## Ge3Sc5 (P6_3/mcm, hexagonal)
r2SCAN results
frequency of the highest phonon mode: 310 cm^-1
phonon band centre: 183 cm^-1
first-moment Debye temperature: 351 K
widest phononic band gap: 0 cm^-1
ZPE: 34.0 meV/atom
gravimetric heat capacity at constant volume (298 K): 0.420 J/g·K